Computed values

Si, Rh(i) defect, charge 0, spin 1/2, about C2v symmetry, nucleus: Si with 4 Si at 2.34 to 2.39 Å and 1 Rh at 2.50 Å, 2.5 Å from the atom with the most spin, mean of 2 alike | r²SCAN on HSE06 geometries (remark: sensitive to the k-mesh) | spin density integrated over the atom's Voronoi cell: 0.054 electrons